Simulation summary

Formula; Case; Functional; Remark; Result
alpha-GaN; interstitial Pt atom, total magnetic moment 1 μB for q = +1 and 0 μB for q = 0; DFT-HSE06; such barriers missed their lab check, and real ones can be far lower; "classical barrier for electron capture at charge state +1 (configuration-coordinate diagram) 0.60 eV; Marcus electron-capture barrier, q = +1 0.82 eV; classical hole trapping barrier from configuration-coordinate potential energy curves, defect charge 0 before capture 0.22 eV; Marcus barrier for valence-band hole capture by the 0 charge state 0.11 eV"
Gd-substituted wurtzite Al₀.₈₃Sc₀.₁₇N (2.08% cation-site substitution); zero stress, one Al₃₉Sc₈GdN₄₈ special quasirandom structure (SQS), single-domain; DFT-r2SCAN; not checked against measurements; "piezoelectric coefficient e33 1.86 C/m²; piezoelectric coefficient e31 -0.64 C/m²; piezoelectric coefficient e15 -0.30 C/m²; piezoelectric modulus e31,f of a laterally clamped film -1.45 C/m²"